Calculated properties

r2SCAN+rVV10 gives a substrate-free ZrO2 film with a thickness of 6 cation layers, cut parallel to the (001) plane of the polar Pca21 crystal (polarized along c, with F⁻ adsorbates on the positive surface and fluorine substituted for oxygen on the negative, each at a coverage of 1 per 27 Å²) (remark: not checked against measurements; the k-mesh can miss a band edge) an electron affinity χ of the positively poled surface, referenced to the bulk conduction band minimum of 2.22 eV and an Eea relative to the bulk conduction-band edge (negatively polarised face) of 3.29 eV.